r²SCAN gives the (210) surface of SrNd2BeO5 in Pna21 (remark: with the NH3 split) a ΔE_ads(NH₃) at a metal/metalloid cation site of -1.79 eV.
r²SCAN predicts that a (101̄) slab of PbTi₂O₆ in C2/m, monoclinic has a ΔE_ads(NH₃) at a metal/metalloid cation site of -1.31 eV.
r²SCAN gives a (211) slab of pyrochlore Gd₂Sn₂O₇ (remark: with the NH3 split) a ΔE_ads(NH₃) at a metal/metalloid cation site of -3.69 eV.
r2SCAN+U gives a (011̄2) slab of CaMnZr₂O₆ in R3, rhombohedral a ΔE_ads(NH₃) at a metal/metalloid cation site of -1.27 eV.
r2SCAN+U predicts that the (112) surface of ZrWO4 in I41/amd has a ΔE_ads(NH₃) at a metal/metalloid cation site of -1.20 eV.
r2SCAN+U predicts that a (001) slab of spiroffite (Mn₂Te₃O₈) has a ΔE_ads(NH₃) at a metal/metalloid cation site of -0.65 eV.
r²SCAN predicts that a (112̄0) slab of ScCrO₃ in R3̄, rhombohedral (on: cation) has a ΔE_ads(NH₃) at a metal/metalloid cation site of -1.67 eV.
r2SCAN+U predicts that a (100) slab of perovskite CaMnO₃ in Pnma, orthorhombic (remark: with the NH3 split) has a ΔE_ads(NH₃) at a metal/metalloid cation site of -1.35 eV.
r²SCAN predicts that a (101) slab of double perovskite Sr₂NiMoO₆ in I4/m, tetragonal has a ΔE_ads(NH₃) at a metal/metalloid cation site of -0.99 eV.
r2SCAN+U predicts that a (101̄4) slab of CaVO₂ in R3̄m, rhombohedral has a ΔE_ads(NH₃) at a metal/metalloid cation site of -0.68 eV.
r2SCAN+U gives the (100) surface of SmVO3 in Pnma (remark: with the NH3 split) a ΔE_ads(NH₃) at a metal/metalloid cation site of -1.50 eV.
r2SCAN+U gives a (101) slab of Sr₂CoGe₂O₇ in P4̄2₁m, tetragonal a ΔE_ads(NH₃) at a metal/metalloid cation site of -1.33 eV.
r²SCAN gives the (1-10) surface of Zr3SnO8 in P1 (on: cation) (remark: with the NH3 split) a ΔE_ads(NH₃) at a metal/metalloid cation site of -1.73 eV.
r²SCAN gives a (311̄) slab of SrCa₃O₄ in C2/m, monoclinic a ΔE_ads(NH₃) at a metal/metalloid cation site of -0.53 eV.
r²SCAN predicts that a (0001) slab of Sm₆NpO₁₂ in R3̄, rhombohedral has a ΔE_ads(NH₃) at a metal/metalloid cation site of -0.74 eV.
r²SCAN gives a (010) slab of brownmillerite Sr₂In₂O₅ (remark: with the NH3 split) a ΔE_ads(NH₃) at a metal/metalloid cation site of -1.69 eV.